First-principles data

Calculations on Zn(IO3)(OH) (Cc) with r2SCAN+rVV10 yield a crystal density of 4.44 g/cm3.
Calculations on AgInBi (Immm, no. 71) with r2SCAN+rVV10 yield a crystal density of 9.79 g/cm3.
With r2SCAN meta-GGA, we obtain for Ca2Sb2O2Se3 (C2/m, no. 12) (remark: elastically unstable) a crystal density of 4.96 g/cm3.
With r2SCAN meta-GGA, we obtain for MnCo4Zn2 (Cmmm, no. 65) a crystal density of 8.02 g/cm3.
With r2SCAN meta-GGA, we obtain for Sr2Ag(AsO4)2 (C2/m, no. 12) a crystal density of 4.49 g/cm3.
Calculations on LaPtSn3 (Cmmm, no. 65) with r2SCAN meta-GGA yield a crystal density of 8.80 g/cm3.
With r2SCAN meta-GGA, we obtain for YSnF7 (P2_1, no. 4) a crystal density of 4.21 g/cm3.
Calculations on Hg4Te3S (P-4m2, no. 115) with r2SCAN+rVV10 yield a crystal density of 7.82 g/cm3.
Calculations on Sr3CuTa2O9 (C2/m, no. 12) with r2SCAN meta-GGA (remark: elastically unstable) yield a crystal density of 7.16 g/cm3.
With r2SCAN+rVV10, we obtain for Ba2NiIr (R3m) (remark: elastically unstable) a crystal density of 6.60 g/cm3.
Calculations on C6H4LiNO3 (C2/c, no. 15) with r2SCAN+rVV10 yield a crystal density of 1.60 g/cm3.
With r2SCAN meta-GGA, we obtain for Sr2Au3ZnIn4 (P-4m2, no. 115) a crystal density of 8.69 g/cm3.
With r2SCAN+U, we obtain for 2H-BaCoO3 (P63/mmc) a crystal density of 6.13 g/cm3. Experimentally, it has a density of 6.1 g/cm³ (BaNiO3 type).
With r2SCAN+rVV10, we obtain for Ag4SnSe4 (Cmcm, no. 63) a crystal density of 6.35 g/cm3.
With r2SCAN meta-GGA, we obtain for BaEu2PdO5 (P4/mbm, no. 127) a crystal density of 7.97 g/cm3.
With r2SCAN+rVV10, we obtain for La2SbN (P4/nmm, no. 129) a crystal density of 6.40 g/cm3.
Calculations on Ba3YMnS6 (R-3c) with r2SCAN+rVV10 yield a crystal density of 4.43 g/cm3.
Calculations on Ta2NiS5 (Cmcm) with r2SCAN+rVV10 yield a crystal density of 6.12 g/cm3.
With r2SCAN meta-GGA, we obtain for TiNiRhSn (F-43m, no. 216) a crystal density of 9.12 g/cm3.
With r2SCAN meta-GGA, we obtain for La2NiIr3Sn4 (P-4m2, no. 115) a crystal density of 10.6 g/cm3.
Calculations on Sr3Pt8Bi (R3m, no. 160) with r2SCAN meta-GGA yield a crystal density of 14.2 g/cm3.
With r2SCAN meta-GGA, we obtain for TbRe2SiC (Cmcm, no. 63) a crystal density of 12.2 g/cm3.
With r2SCAN meta-GGA, we obtain for orthorhombic In2W3O12 a crystal density of 5.07 g/cm3.
Calculations on BaRuSi (Cmcm, no. 63) with r2SCAN+rVV10 (remark: elastically unstable) yield a crystal density of 5.09 g/cm3.
With r2SCAN+rVV10, we obtain for Ba4Cr2US9 (P321) a crystal density of 4.97 g/cm3.
With r2SCAN+rVV10, we obtain for PtC4N2H16Cl6 (Immm, no. 71) a crystal density of 2.17 g/cm3.
Calculations on Ce3AgGeS7 (P6_3, no. 173) with r2SCAN meta-GGA yield a crystal density of 5.01 g/cm3.
With r2SCAN meta-GGA, we obtain for ZrTaC (C2/m, no. 12) (remark: elastically unstable) a crystal density of 10.2 g/cm3.
With r2SCAN+rVV10, we obtain for Ag2CdSnS4 (Pm, no. 6) a crystal density of 4.90 g/cm3. In the lab, Ag2CdSnS4 (orthorhombic) shows a density of 4.9521 g/cm³ (X-ray density).
With r2SCAN meta-GGA, we obtain for Sr2Ag4AuGa3 (P-4m2) a crystal density of 7.58 g/cm3.
Calculations on Mg2Zr3TiC2 (P3m1) with r2SCAN meta-GGA yield a crystal density of 4.49 g/cm3.
Calculations on LaAgW2O8 (C2/m, no. 12) with r2SCAN meta-GGA yield a crystal density of 7.43 g/cm3.